Computed values

Compound & Space group & System & Theory & Remark & Surface energy [J/m2] \\
\hline
orthorhombic IrRh(010) & Pmmn & slab thickness = 11.4 Å & MS0 & doubtful: it includes the strain energy of another functional's geometry & 3.13 \\
trigonal FeCo$_4$(10$\bar{1}$0) & P$\bar{3}$m1 & slab thickness = 8.5 Å & EAM (force field) & - & 1.96 \\
orthorhombic NaHF$_2$(001) & Pnnm & slab thickness = 10.3 Å & HSE06 & - & 0.29 \\
tetragonal ZrCoCu$_2$(100) & I4/mmm & slab thickness = 5.4 Å & LDA & doubtful: it includes the strain energy of another functional's geometry & 2.86 \\